Calculated properties

formula; space group; method; remark; harmonic average of the effective mass of holes over crystal directions [m0]
Al2PbZrO6; R3; mBJ; -; 1.574
BaCa2ScO4F; I4/mcm; r2SCAN; doubtful; 1.940